First-principles data

formula & space group & method & calculated least direct gap [eV] \\
\hline
rhombohedral Mn5Sb2O12 & #148 & r²SCAN & 0.89 \\